Task: estimate the MACE-MPA-0 (machine-learned potential) result for Ca<sub>2</sub>Ag<sub>2</sub>GaSn<sub>3</sub> (space group #8) (at 0.5 GPa).
Answer: V/N 24.0 A^3/atom

Q: What does LAK give for LaYAl<sub>2</sub>O<sub>6</sub> (space group #44) (at 9 GPa)?
A: The effective mass of electrons is 0.73 mₑ.